an O vacancy with added F near the interface of Si4O5N2 on Si(001), 0.3 Å into the amorphous Si4O5N2 from interface 1
functional: HISS
remark: one site in one model; not checked against measurements
binding energy (positive if bound) relative to a free F atom (charge 0 before and after): 4.60 eV
binding energy (positive if bound) relative to a free F atom (Fermi level at mid-gap of Si): 4.60 eV
binding energy (positive if bound) relative to a free F atom (Fermi level at the CBM of Si): 4.80 eV

COH adsorbed on RhSi(011) (MnP type, b < a < c setting) with Si termination
functional: rev-vdW-DF2
shortest bond from adsorbate C to surface Si: 1.84 Å
shortest bond from adsorbate C to surface Rh: 1.97 Å
C-O bond length within the adsorbate: 1.31 Å
O-H bond length within the adsorbate: 0.99 Å

Mo deposition on an Mo(110) substrate by thermal ALD with sequential exposures to Mo(C6H6)(CO)3 and then N2H4, doses: 10 Pa for 2 s then 100 Pa for 10 s, with 5 s purges
functional: a mean-field microkinetic model on RPBE//rev-vdW-DF2 (worse than guessing on published processes)
remark: this model missed its lab check; the model has no sink for the precursor's carbon, so any that stays limits growth; saturation is unsure, as dense layers rebuild the surface; unlimited, CVD-like growth from an endless supply of gas, with solid C favoured
net Mo growth per cycle (100 °C): 0.42 atoms/nm²

non-crystalline In–Ga–Zn oxide with [In]:[Ga]:[Zn] = 2:1:1, O atom (bonded to 2 In and 1 Ga; 2.35 Å from the defect) at an O vacancy holding two H (charge +2; as one H on metal and a hydroxyl; the missing O was bonded to 1 In, 1 Ga and 2 Zn; nearest metals In at 1.8 Å, Zn at 2.0 Å, Zn at 2.2 Å, Ga at 2.4 Å and Zn at 3.6 Å)
functional: LAK on r²SCAN geometries
remark: such values missed their lab check; a learned potential made the glass
quadrupole coupling C_Q of ¹⁷O: -5.01 MHz

Cu2O [Pn-3m], N on O's site
functional: r²SCAN
remark: the spin is unsure; this charge state isn't settled
local moment on the N atom (charge +1, in its PAW sphere): 0.12 μB

direct dissociation of CN* to adsorbed C and adsorbed N over Ru(10-15)
functional: harmonic transition-state theory on r²SCAN+rVV10//rev-vdW-DF2
remark: the same calculation in rev-vdW-DF2 missed its lab check on barriers
log10 of the forward rate constant in s⁻¹ (200 °C): -2.4
log10 of the forward rate constant in s⁻¹ (300 °C): 0.3
log10 of the forward rate constant in s⁻¹ (400 °C): 2.2
log10 of the backward rate constant in s⁻¹ (300 °C, per site at unit coverages): -0.8

polar orthorhombic (Pca21) HfO2 with Zr on 75% of the cation sites, with the dopants filling adjacent cation planes in turn, normal to the polar phase's c axis, stress-free, Zr24Hf8O64 cell, uniform polarization reversal with oxygen crossing the cation planes, through Pbcm
functional: PBEsol
remark: the same calculation in r2SCAN+rVV10 missed its lab check; real films switch at far lower fields
intrinsic coercive field from the path's steepest slope (forward): 15.3 MV/cm
intrinsic coercive field from the path's steepest slope (backward): 15.2 MV/cm

GaN, diffusion of interstitial boron, path: the lowest for long-range travel within one plane, charge +3
functional: r²SCAN
remark: a rival form or path lies close; not checked against measurements
migration volume (positive if pressure raises the barrier): 1.2 Å³
slope of the migration barrier with tensile biaxial strain in the (001) plane: -60 meV/%
slope of the migration barrier with tensile strain under uniaxial stress along [100] (minimum over orientations): -61 meV/%
slope of the migration barrier with tensile strain under uniaxial stress along [100] (maximum over orientations): 29 meV/%

dissociation of adsorbed SiBr2Cl into SiBr2* and Cl* on Si-terminated Mo5Si3(110)
functional: r²SCAN+rVV10//rev-vdW-DF2
remark: not checked against measurements
reaction energy (each species adsorbed separately): -0.92 eV

pristine wurtzite ZnO(10-10), surface Zn atom (bonded to 2 O, and to 2 Cl of the adsorbate; 1.4 Å above the adsorbate-free surface's top heavy atom) beside the adsorbed product of the step HfCl3* → HfCl2* + Cl* (earlier: HfCl4 dissociates at its bond to Cl), coverage 0.75 × 10¹⁴ cm⁻²
functional: PBEsol ΔSCF on r²SCAN+rVV10 geometries
remark: its lab check passed, but had no case like this; its calibration, in a metal, may not carry over; the product may have lower forms
core-level Zn 2p3/2 binding energy (from the vacuum level of the adsorbate-free surface, calibrated to one measured line): 1027.37 eV

a-InGaO (In:Ga = 1:1), Ga atom (bonded to 4 O; to 5 O without the defect; 2.65 Å from the defect) at an O vacancy holding one H (charge -1; as H on metal; the missing O was bonded to 3 In and 1 Ga; nearest metals Ga at 1.7 Å, In at 1.8 Å, In at 2.5 Å, Ga at 3.6 Å and Ga at 3.7 Å)
functional: HSE06 on r²SCAN geometries
remark: such values missed their lab check; a learned potential made the glass; metals trap two of the electrons, and in HSE06 such forms are almost never as stable as charge +1
quadrupole coupling C_Q of ⁷¹Ga: 27.2 MHz

SiF2I2 adsorbed on δ-Ni2Si(100) (b < a < c setting) with Ni termination
functional: rev-vdW-DF2
zero-point energy change on adsorption: 0.01 eV
net Bader charge on the adsorbate: 0.12 e
work function change on adsorption (one adsorbate per 1.05 nm²): -0.59 eV
highest harmonic wavenumber of the adsorbate: 915 cm-1

2H-MoS2 [P6_3/mmc], interstitial hydrogen atom paired with fluorine incorporated on the sulfur sublattice, 2H polytype, lattice fixed to experiment, defect charge 0, point group Cs
functional: PBEsol
bond length H-Mo (at the defect): 1.661 Å
bond length F-H (at the defect): 1.718 Å

(0001) facet of LaF3, reaction La* + 3 F* + 3 SiCl4(g) → La vacancy + LaCl3(g) + 3 SiFCl3(g) at a top La atom (originally bonded to 9 F), lateral cell area of 1.33 nm²
functional: ωB97M-V//r²SCAN+rVV10
remark: r2SCAN+rVV10 missed its lab check on which materials etch
overall reaction energy per atom removed: 5.08 eV

non-crystalline In–Ga–Zn oxide with [In]:[Ga]:[Zn] = 5:1:6, O atom (bonded to 1 In and 3 Zn; 3.08 Å from the defect) at an O vacancy (charge 0; the missing O was bonded to 4 In; nearest metals In at 1.5 Å, In at 2.1 Å, In at 2.2 Å, In at 2.6 Å and Zn at 3.7 Å)
functional: r²SCAN
remark: not checked against measurements; a learned potential made the glass; with the core hole its sign may differ
initial-state O 1s binding-energy shift (relative to its element's mean in the defect-free film): 0.60 eV
initial-state O 1s binding-energy shift (relative to the same atom without the defect): 0.18 eV

wurtzite Al0.75Sc0.25N with 8.33% Ga on the cation sublattice, (0001) film, -2% epitaxial strain, one Al32Sc12Ga4N48 SQS supercell
functional: r²SCAN+rVV10
remark: this method missed its lab check
optical permittivity perpendicular to c: 4.86
optical permittivity along c: 5.06